formula; case; functional; remark; result
SrTiO3 (amorphous); reaction Ti-O + HF → Ti-F + H-O of one molecule with one Ti-O bond, one typical site, d(Ti–O) = 1.8 Å, ∠Ti–O–X = 109°, 114° and 124° to this bond, attacked Ti coordination 4 O, leaving O coordination 1 Ti + 3 Sr; r2SCAN on r2SCAN+rVV10 geometries; "the same calculation in r2SCAN+rVV10 missed its lab check on reaction energies; a learned potential made the glass; other bonds change too; the search is unsure in glasses with a metal; the molecule falls apart with no barrier; the attacked bond doesn't fully break"; product-state energy with the free molecule plus empty glass as the zero of energy (negative = more stable) -0.78 eV
NH2* decomposition into NH* and H* on ruthenium (10-15) precovered with 8.9 NH nm⁻²; slab area 1.35 × 10⁻¹⁴ cm² per cell; RPBE//rev-vdW-DF2; "not checked against measurements; the layer rearranges into a higher form than its reference, and a lower one may exist"; surface reaction energy ΔE, each adsorbate in its own cell 1.19 eV
SiHF3(a) → SiHF2(a) + F(a) on the Pt(111) facet; -; rev-vdW-DF2; not checked against measurements; surface reaction energy ΔE, each adsorbate in its own cell 1.09 eV
Ge(110), with one F on each top Ge atom; etch step F(g) → F (on its neighbour Ge), with the surface's Ge-Ge parted (the first reaction of F• near the Ge-Ge chain bond of (*Ge)(*GeF)2GeF), 1.36 nm² cell; HSE06-D3(BJ)//r2SCAN+rVV10; not checked against measurements; ΔE from the separated reactants to the product -2.71 eV
the reaction Al(N(CH3)2)3Cl* → Al(N(CH3)2)3* + Cl* on Al-terminated D023-ZrAl3(110); -; optB88-vdW//rev-vdW-DF2; this method puts whole depositions too far uphill; surface reaction energy ΔE, each adsorbate in its own cell -0.32 eV
Si2N2O (amorphous, surface groups per nm²: 1.7 NH2, 3.4 OH, 3.4 NH); etch step (*N)(*O)2Si(NH2) + HF(g) + HF(g) → (*N)(*O)SiF(NH2) + *OH + HF(g) (HF breaking the Si-O back bond, with a second HF as the proton's relay), reacting Si: initial d(Si-O) = 1.63, 1.64 Å, d(Si-N) = 1.71, 1.72 Å, 1.63 Å bond broken, 1.18 nm² supercell; rev-vdW-DF2//r2SCAN+rVV10; "not checked against measurements; its edge-sharing tetrahedra may be unusually reactive; one patch of a glass that a learned potential made; one site of one small amorphous model; the surface is metastable, as it has a lower form"; "ΔE (separated reactants → separated products) -0.35 eV; final-state energy relative to the separated reactants (products still adsorbed) -0.99 eV"
clean GaN(0001) with N adatoms, strained by −3.0% in its plane; reaction 2 N (adatoms) → N2(g) (desorption of a group V dimer) at two adatoms in neighbouring hollows (bare N and bare N), not counting the cost of moving one adatom there from the 2×2 pattern, 0.99 nm² cell; HSE06-D3(BJ)//r2SCAN+rVV10; not checked against measurements; reaction energy with products at infinite separation 0.31 eV
C–SiCl bond scission in cyclo[C(CH3)(SiCl)CHCHCHCH]* giving (MeCp)* + SiCl* on Si-terminated HfSi(210) (lattice axes b < c < a); -; r2SCAN+rVV10//rev-vdW-DF2; not checked against measurements; surface reaction energy ΔE, each adsorbate in its own cell -0.30 eV
formation of cyclo[C(CH2CH3)(O)CHCCHCH]* and H* from cyclo[C(CH2CH3)(O)CHCHCHCH]* on the Ir(100) facet; -; RPBE//rev-vdW-DF2; not checked against measurements; surface reaction energy ΔE, each adsorbate in its own cell 0.40 eV
reaction Zr(MeCp)* + H* → Zr* + MeCpH* on Si-terminated ZrSi2(021) (axes c < a < b); MeCpH: 1-methylcyclopentadiene; optB88-vdW//rev-vdW-DF2; this method puts whole depositions too far uphill; surface reaction energy ΔE, each adsorbate in its own cell 2.03 eV
the reaction HCN* → CH* + N* on Al/Ru-terminated RuAl(110); -; rev-vdW-DF2; not checked against measurements; surface reaction energy ΔE, each adsorbate in its own cell -0.37 eV
bare Si(100)-p(2×2) with asymmetric dimers; reaction SiH(NMe2)3 → SiH(NMe2)2* + NMe2* (dissociative adsorption), simulation box cross-sectional area: 1.18 nm2; r2SCAN+rVV10; "not checked against measurements; other bonds change too"; ΔE_rxn (separated reactants → product) -2.90 eV